{"compound": "Au4Si", "space_group": "#87", "method": "HSE06", "ΔEf [eV per atom]": 0.13}
{"compound": "Y2ZnIn", "space_group": "#44", "method": "PBEsol", "ΔEf [eV per atom]": -0.38}
{"compound": "VPt4Se8Te2", "space_group": "#156", "method": "rVV10", "ΔEf [eV per atom]": -0.35}
{"compound": "CuAgSi4As6", "space_group": "#8", "method": "PBEsol", "ΔEf [eV per atom]": 0.00}
{"compound": "Pb2ZrO4", "space_group": "I4/mmm", "method": "PBEsol", "ΔEf [eV per atom]": -2.05}
{"compound": "SeO2", "space_group": "Fm-3m", "measured": "SeO2 (P42/mbc): formation enthalpy = -230 kJ/mol (298 K)", "method": "PBEsol+D3(BJ)", "remark": "doubtful: it includes the strain energy of another functional's geometry", "ΔEf [eV per atom]": -0.21}
{"compound": "SnGeSe3", "space_group": "#162", "method": "HSE06", "remark": "doubtful: it includes the strain energy of another functional's geometry", "ΔEf [eV per atom]": -0.29}
{"compound": "Co7Ni3", "space_group": "#12", "method": "PBEsol", "ΔEf [eV per atom]": 0.00}
{"compound": "NiCu10Al3", "space_group": "#156", "method": "r2SCAN", "ΔEf [eV per atom]": -0.03}
{"compound": "ε-Au3In", "method": "PBEsol", "ΔEf [eV per atom]": -0.14}
{"compound": "YAl2GaN4", "space_group": "#65", "method": "PBEsol", "ΔEf [eV per atom]": -0.98}
{"compound": "MnFeCo4Ga2", "space_group": "#160", "system": "ordered, space group R3m, 75% unlike pairs", "method": "MACE-MPA-0 (machine-learned potential)", "ΔEf [eV per atom]": -0.21}
{"compound": "Ti2W2Cu3", "space_group": "#156", "method": "PBEsol", "ΔEf [eV per atom]": 0.04}
{"compound": "WCr4", "space_group": "#87", "method": "r2SCAN", "remark": "doubtful: the reference from which the result counts may be unsound", "ΔEf [eV per atom]": 0.29}
{"compound": "Ag5SbO4S", "space_group": "#129", "method": "PBEsol", "remark": "doubtful: two programs disagree under PBEsol", "ΔEf [eV per atom]": -0.43}
{"compound": "BeMg4Se5", "space_group": "I-4", "method": "r2SCAN", "ΔEf [eV per atom]": -1.34}
{"compound": "Ti3Al7", "space_group": "#12", "method": "MACE-MPA-0 (machine-learned potential)", "ΔEf [eV per atom]": -0.41}
{"compound": "Ru2Nb2C3", "space_group": "C2/m", "method": "PBEsol", "ΔEf [eV per atom]": -0.18}
{"compound": "CuBiS2", "space_group": "#166", "measured": "CuBiS2 (Pnma): formation enthalpy = -138.2 kJ/mol (298 K, EMF)", "method": "PET-OMat-S (machine-learned potential)", "ΔEf [eV per atom]": -0.16}
{"compound": "Ta3Cd2", "space_group": "#139", "method": "MACE-MPA-0 (machine-learned potential)", "remark": "doubtful: it relaxed to a cell whose proportions differ from the given one's by over 8%", "ΔEf [eV per atom]": 0.18}
{"compound": "CuFeBi", "space_group": "#129", "method": "PET-OMat-S (machine-learned potential)", "ΔEf [eV per atom]": 0.21}
{"compound": "Ba2SrMgTe4", "space_group": "#10", "method": "PET-OMat-S (machine-learned potential)", "ΔEf [eV per atom]": -1.47}
{"compound": "TaW3Se8", "space_group": "#187", "method": "r2SCAN", "remark": "doubtful: it includes the strain energy of another functional's geometry", "ΔEf [eV per atom]": -0.67}
{"compound": "Pb2Cd2S3Te", "space_group": "#99", "method": "LDA", "remark": "doubtful: it includes the strain energy of another functional's geometry", "ΔEf [eV per atom]": -0.40}